Computed values

r2SCAN predicts that the (010) surface of Sr2PdAg (P21/m) (9.2 Å film) has a calculated Eg of 0.00 eV.

HSEsol predicts that Hf₄C₂AsSe (P-6m2, no. 187) has a calculated Eg of 0.00 eV.

HSE06 gives CdHg3SSe3 (Amm2) a calculated Eg of 0.28 eV.

HSE06 gives intermetallic LaPtGa₂ (Cmcm, no. 63) a calculated Eg of 0.00 eV.

In the lab, bulk HgSe (F-43m) shows a band gap of 0.0 eV (zero-gap material). HISS+SOC gives the (100) surface of mercury selenide HgSe (Pmmn, no. 59) (10.8 Å thick layer) a calculated Eg of 1.47 eV.

HSE06 gives the calcium niobium oxide CaNb₂O₆ (P-31m, no. 162) a calculated Eg of 5.16 eV.

r2SCAN gives a (010) slab of barium silicide BaSi₂ (around 8 angstroms thick, outermost barium swapped out for calcium) a calculated Eg of 0.00 eV.

HSE06 predicts that the cadmium mercury oxide Cd₅HgO₆ (C2/m, no. 12) (remark: doubtful) has a calculated Eg of 0.30 eV.